When orthorhombic TiW₂HfSi₄ (Pmm2, #25) (+1.2% isotropic strain within the (001) plane) is calculated with DFT (LDA), the longest Hf–X distance (X = first-shell neighbor) is 3.004 Å and the (001) out-of-plane strain is -1.065 %.
We ran PW91 on trigonal PbGe₂ (P3m1, #156) (remark: doubtful: it includes the strain energy of another functional's geometry) and found that its formation energy is 0.2 eV atom⁻¹.